Computed values

[r²SCAN] RbSm2CuSe4 (Cmcm): formation energy per atom = -1.77 eV/atom
[r2SCAN+rVV10] perovskite-type LuRh3B (100) surface: γ_surf = 2.57 J/m²
[r2SCANh] α-MnMoO4 (C2/m): calculated smallest direct gap = 3.10 eV, mass per unit volume = 4.19 g cm⁻³, energy relative to competing phases = 11 meV/atom [lab value: density = 4.178 g/cm³ (α, from lattice constants)]
[r2SCAN+D4] hexagonal MoTe2: mass per unit volume = 7.51 g cm⁻³, energy relative to competing phases = -79 meV/atom [lab value: density = 7.7 g/cm³]
[r2SCAN0] Sr26CaO27 (Fm-3m): net spin moment = 0.00 μB/atom
[LDA] Li2ZrN2 (P-3m1): shear modulus G = 128 GPa, modulus of elasticity in tension = 300 GPa
[DD-r2SCANH] CaO2 (C2/c): excess of the smallest direct bandgap over the fundamental bandgap at the DD-r2SCANH level = 0.02 eV
[r2SCAN+rVV10] In3SbTe3 (20-1) surface (Cm) (remark: may be polar): γ_surf = 0.45 J/m²